Within PBE, Ca4CTeI2 (C2/m) is found to have a calculated band gap of 0.90 eV.
Within LDA, the In_Sb[0] defect in InSb (indium antimonide) (periodic cell with 32 atoms) is found to have a calculated gap between filled and empty levels of 0.000 eV.
Within PET-OMAD-S (machine-learned potential), SnGeSi₂₂ (P1) is found to have a shear modulus (Hill average) of 46.67 GPa, a Young's modulus (Hill average) of 118.0 GPa, a highest zone-centre vibration of the computed cell of 498.4 cm⁻¹, an energy of mixing from GeSi11 and SnSi11 in the Cm structure of 0.546 meV/atom, a Poisson's ratio (Hill average) of 0.265 and a Vickers hardness (empirical estimate) of 7.047 GPa.
The (010) surface plane of ordered Sc₀.₇₅In₀.₂₅N (C2/m) (8.1 Å thin film) was studied in PBE, where its surface energy equals 2.34 J/m2.
The (100) surface plane of LiAgSe (lithium silver selenide) (P2₁) (8.2 Å thin film) was studied in PBEsol, where its surface energy equals 0.44 J/m2.
The (110) surface of cubic BAs (F-43m) (11.8 Å film) was studied in PBE, where its electron affinity equals 4.95 eV.
A sheet of Ga3Te2Se was studied in PBEsol, where its electron affinity equals 3.59 eV.
Within PBE, a (100) thin film of WRuO₄ (tungsten ruthenium oxide) (~10 Å thick ({110} of the parent tetragonal lattice)) is found to have a work function of 5.55 eV.
Within revPBE, the (100) surface of GaAlS3 (C2/m) (22.7 Å film) is found to have an ionization energy of 6.09 eV.
The (111) surface plane of L12 Fe₃Pt (4.3 Å thin film) was studied in r2SCAN, where its net magnetic moment equals 2.46 μB/atom.
Within PBE, Zn3WN4 (Pmn21) (remark: doubtful: it includes the strain energy of another functional's geometry) is found to have a formation energy of -0.24 eV/atom.
The (111) surface plane of fluorite-type CoSi₂ (15.3 Å thin film) was studied in r2SCAN, where its work function equals 5.24 eV. In the lab, CoSi2 (Fm-3m) shows a work function of 4.4 eV.
InAlO₃ (indium aluminum oxide) (R3c) was studied in PBE, where its lowest optical phonon at the zone centre (negative if imaginary) equals 140.6 cm⁻¹ and its mean electronic relative permittivity equals 4.227.
Within r2SCAN, the (112̄0) surface plane of ordered Mg₀.₂₅Cd₀.₇₅S₀.₅Te₀.₅ (R3m) (8.7 Å thin film) (remark: doubtful: it includes the strain energy of another functional's geometry) is found to have a surface energy of 0.29 J/m2.
Within LDA, a sheet of SnPtS2Se2 (C2/m) (3 layers) is found to have a calculated smallest direct gap of 0.713 eV.
Within LDA, the (112̄0) surface plane of LiMoC₂ (lithium molybdenum carbide) (R3̄m) (4.6 Å thin film) (remark: doubtful: it includes the strain energy of another functional's geometry) is found to have a surface energy of 1.93 J/m2.
Within PBE, zinc-blende ZnO is found to have a bulk modulus of 129 GPa. Measurements on ZnO (wurtzite, P63mc) find a bulk modulus of 144 GPa (single crystal, average computed from measured stiffnesses).
ordered MgTe₀.₂₅Se₀.₇₅ (R3m) was studied in HSE06, where its calculated smallest direct gap equals 2.371 eV.
Ni₃Te₂ (nickel telluride) (P2₁/m) was studied in PBEsol, where its density of states within about 0.2 eV of the Fermi level equals 0.819 states/eV per atom.
Within r²SCAN+rVV10, MnSb₂F₁₂ (P1̄) is found to have a largest spin moment on one atom of 4.247 μB.
The (010) surface of Sr3As4 (Fdd2) (8.9 Å film) was studied in SevenNet-l3i5 (machine-learned potential), where its surface energy equals 0.43 J/m2.
Hf4TiCrN6 (Cmmm) was studied in rSCAN, where its calculated band gap equals 0.00 eV.
The (11-20) surface of WC-type NbN (P-6m2) (5.9 Å film) was studied in PBE, where its surface energy equals 2.79 J/m2.
The (110) surface plane of AlAs (aluminum arsenide) (16.2 Å thin film) was studied in PBEsol+D3, where its surface energy equals 1.01 J/m2.
A (110) thin film of YScInN₃ (yttrium scandium indium nitride) (~10 Å thick, outermost Y replaced by La) was studied in PBE, where its mean distance to the nearest neighbour equals 2.242 Å, its height between the outermost atoms equals 7.855 Å and its distance from a replaced site to the nearest atom of the rest of the film equals 2.406 Å.
The (112̄0) surface plane of ordered GaP₀.₅As₀.₅ (P3m1) (3.9 Å thin film) was studied in HSE06@PBE, where its calculated smallest direct gap equals 2.578 eV. In the lab, GaP0.5As0.5 (alloy, F-43m) shows a smallest direct gap of 2.04 eV (polycrystal, 1e+17 carriers per cm³, 300 K, electroreflectance).
Within MS2, a (100) thin film of TiSe (titanium selenide) (~10 Å thick, outermost Se replaced by S) is found to have a work function of 4.73 eV.
Within PET-OMat-S (machine-learned potential), the V_N[0] defect (site 3 of 4) in ordered Ga₀.₇₅Al₀.₂₅N (Cm) (32-atom simulation cell, with respect to the elemental phases) is found to have a formation energy of 3.25 eV.
Li₂N₂S₅O (C2) was studied in LDA, where its mean distance from O to its nearest neighbour equals 1.278 Å and its mean distance from S to its nearest neighbour equals 1.662 Å.
The (010) surface plane of TaNbO₅ (tantalum niobium oxide) (Cm) (5.8 Å thin film) was studied in PBEsol, where its electron affinity equals 3.77 eV.
The (110) surface plane of zinc-blende CdSe (8.8 Å thin film) was studied in LAK (remark: doubtful: it includes the strain energy of another functional's geometry), where its surface energy equals 0.40 J/m2.
Within PBEsol, the S_Bi defect in zinc-blende GaBi (F4̄3m) (site fraction 1/16) is found to have a substitution energy of -0.43 eV.